We ran PBEsol ΔSCF on r2SCAN+rVV10 geometries on a surface Si atom (bonded to H and 3 N; 0.3 Å below the adsorbate-free surface's top heavy atom) beside reacted SiH3(NiPr2) (split into C6H14NSi (on N and Si), H (on Si) and 2 × H (on N)) on bare (0001) face of beta-Si$_3$N$_4$ (coverage 0.67 per nm²) (remark: its lab check passed, but had no case like this; the surface is metastable, as it has a lower form; other products may be lower) and found that its E$_B$(Si 2p3/2) (adsorbate-free surface E$_{vac}$ = 0, calibrated to one experimental line) is 106.79 eV and its Si 2p3/2 core-level shift with respect to the substrate line is 0.07 eV.
We ran HSE06 ΔSCF on r2SCAN+rVV10 geometries on a surface Si atom (bonded to 3 Ge, and to C of the adsorbate; 0.4 Å below the adsorbate-free surface's top heavy atom) beside reacted ZnEt2 (split into C2H5Zn (on Ge) and C2H5 (on Si)) on clean, dimerized Si$_{0.5}$Ge$_{0.5}$(100) with p(2x2) dimer buckling (coverage 0.82 per nm²) (remark: its lab check passed, but had no case like this; one random arrangement of the alloy; other products may be lower) and found that its E$_B$(Si 2p3/2) (adsorbate-free surface E$_{vac}$ = 0, calibrated to one experimental line) is 104.31 eV and its Si 2p3/2 core-level shift with respect to the substrate line is 0.08 eV.